At the ωB97X-D3(BJ) level, gaseous GaMe(SiMe3)⁺ (singlet, cation of: methyl(trimethylsilyl)gallium) shows a Ga partial atomic charge (Hirshfeld) of 0.67 e, a Hirshfeld charge on the CH₃ ligand of 0.00 e and a Hirshfeld charge on the trimethylsilyl ligand of 0.33 e.